DFT results

At the r²SCAN level, hexagonal KInO2 (P6_3/mmc) (+1% biaxial strain in the (11-20) plane) (remark: without LO-TO splitting) shows a highest-frequency Γ mode without LO–TO splitting of 510 cm^-1.

At the HISS level, Y2BiO2 (I4/mmm) (+3% uniaxial strain along [100]) (remark: without LO-TO splitting) shows a highest-frequency Γ mode without LO–TO splitting of 548 cm^-1.